DFT results

With MACE-MPA-0 (machine-learned potential), we obtain for Sc2Ir3In2 (space group R3m) a lowest optical phonon frequency at Γ (imaginary shown as negative) of 71.32 cm⁻¹. With DFT-PBEsol, we obtain for TiPtAg2 (space group P21/m) a lowest optical phonon frequency at Γ (imaginary shown as negative) of 69.49 cm⁻¹. Calculations on Pt<sub>7</sub>Ag<sub>4</sub> (space group No. 12) with SevenNet-l3i5 (machine-learned potential) yield a lowest optical phonon frequency at Γ (imaginary shown as negative) of 47.01 cm⁻¹. Calculations on C<sub>52</sub>H<sub>62</sub>Si<sub>2</sub> (space group No. 2) (pressurized to 1.5 GPa) with r2SCAN+D3(BJ) yield a lowest optical phonon frequency at Γ (imaginary shown as negative) of 17.38 cm⁻¹. With MACE-MPA-0 (machine-learned potential), we obtain for TiCu3 (space group Pm-3m) a lowest optical phonon frequency at Γ (imaginary shown as negative) of 125.0 cm⁻¹. Calculations on oxammite (C<sub>2</sub>H<sub>10</sub>N<sub>2</sub>O<sub>5</sub>) (pressurized to 8 GPa) with rVV10 yield a lowest optical phonon frequency at Γ (imaginary shown as negative) of 67.06 cm⁻¹. Calculations on La<sub>2</sub>Rh<sub>3</sub>Zn (space group No. 166) with DFT-PBEsol yield a lowest optical phonon frequency at Γ (imaginary shown as negative) of 77.29 cm⁻¹. With MACE-MPA-0 (machine-learned potential), we obtain for lanthanum disilicate (space group No. 227) a lowest optical phonon frequency at Γ (imaginary shown as negative) of 51.41 cm⁻¹.